* BeZn2CdTe4 (beryllium zinc cadmium telluride) (P-42m): r2SCAN lowest q = 0 optical phonon frequency ν_opt (minus sign if imaginary) 48.93 cm-1, average high-frequency dielectric constant 7.546, static refractive index n(0) averaged over directions 2.747
* MgLi2SiTe4 (I-42m), +2% uniaxial strain along [100]: r2SCAN lowest q = 0 optical phonon frequency ν_opt (minus sign if imaginary) 51.31 cm-1, average high-frequency dielectric constant 5.629, static refractive index n(0) averaged over directions 2.373
* VNb (Fd-3m), on the lattice of TaNb: HSE06 (remark: doubtful) lowest q = 0 optical phonon frequency ν_opt (minus sign if imaginary) 147.6 cm-1
* InGa3AlAs2Sb3 (Cm), at 1.5 GPa: PET-MAD-S 1.6 (machine-learned potential) lowest q = 0 optical phonon frequency ν_opt (minus sign if imaginary) 41.61 cm-1
* Mg6NiPtPd4 intermetallic (I4/mmm), under uniaxial strain of +1.6% in the [001] direction, other dimensions fixed: r2SCAN lowest q = 0 optical phonon frequency ν_opt (minus sign if imaginary) 80.14 cm-1
* Mg3Zn3S2Te4 (P3m1): r2SCAN lowest q = 0 optical phonon frequency ν_opt (minus sign if imaginary) 25.32 cm-1
* Ti4RhAu3 intermetallic (I4/mmm): r2SCAN lowest q = 0 optical phonon frequency ν_opt (minus sign if imaginary) 44.09 cm-1
* cadmium gallium oxide (P-42m), +1.2% isotropic strain within the (001) plane: r²SCAN+D4 lowest q = 0 optical phonon frequency ν_opt (minus sign if imaginary) 88.32 cm-1, average high-frequency dielectric constant 3.570, static refractive index n(0) averaged over directions 1.889
* Ba4Pt2ZnCuSb4 (Imm2), under uniaxial strain of -3% in the [001] direction, other dimensions fixed: PET-OMat-S (machine-learned potential) lowest q = 0 optical phonon frequency ν_opt (minus sign if imaginary) 34.80 cm-1
* Li2TlPO4 (I-42m): MACE-MPA-0 (machine-learned potential) lowest q = 0 optical phonon frequency ν_opt (minus sign if imaginary) 70.18 cm-1
* niobium gallium carbide (R3m): r2SCAN lowest q = 0 optical phonon frequency ν_opt (minus sign if imaginary) 113.0 cm-1
* MgAgSe2O6 (C2/m), -1.2% uniaxial strain along [100]: r2SCAN lowest q = 0 optical phonon frequency ν_opt (minus sign if imaginary) 100.0 cm-1
* lithium indium sulfide (P3m1): PBEsol lowest q = 0 optical phonon frequency ν_opt (minus sign if imaginary) 109.3 cm-1, average high-frequency dielectric constant 5.932, static refractive index n(0) averaged over directions 2.436, optical birefringence (extraordinary minus ordinary) -0.361 [measured: LiInS2 (Pna21): refractive index = 2.1115 (single crystal, at 1600 nm, least principal value, as-grown)]
* Cs2SnBrI3 (Immm): PBEsol lowest q = 0 optical phonon frequency ν_opt (minus sign if imaginary) 15.50 cm-1
* LaPtAu2 intermetallic (I4/mmm): HSE06 lowest q = 0 optical phonon frequency ν_opt (minus sign if imaginary) 57.77 cm-1
* BaPtF (barium platinum fluoride) (R-3m): PET-MAD-S 1.6 (machine-learned potential) lowest q = 0 optical phonon frequency ν_opt (minus sign if imaginary) 60.71 cm-1
* Ba2AgAs (Fm-3m): r2SCAN lowest q = 0 optical phonon frequency ν_opt (minus sign if imaginary) 69.71 cm-1, isotropic average of the lattice thermal conductivity tensor at 300 K 1.070 W/(m K), mean κ_lat of the monoisotopic crystal at T = 300 K 1.072 W/(m K)
* zinc carbodiimide (I-42d), at 2 GPa: HSE06 lowest q = 0 optical phonon frequency ν_opt (minus sign if imaginary) 55.89 cm-1
* Cs4STe (R-3m): r2SCAN lowest q = 0 optical phonon frequency ν_opt (minus sign if imaginary) 29.40 cm-1
* In2Al5As4Sb3 (R3m): PBEsol lowest q = 0 optical phonon frequency ν_opt (minus sign if imaginary) 25.55 cm-1
* Pb2Sn2SSe3 (Pmm2), under uniaxial strain of +1.5% in the [010] direction, other dimensions fixed: r2SCAN lowest q = 0 optical phonon frequency ν_opt (minus sign if imaginary) -115.4 cm-1
* MgScAu2 intermetallic (P4/mmm): SOGGA lowest q = 0 optical phonon frequency ν_opt (minus sign if imaginary) 68.75 cm-1
* TeAsCl (P3m1): BEEF-vdW lowest q = 0 optical phonon frequency ν_opt (minus sign if imaginary) 81.13 cm-1
* Cs3Rb5Te4 (cesium rubidium telluride) (Pm): r2SCAN lowest q = 0 optical phonon frequency ν_opt (minus sign if imaginary) 15.89 cm-1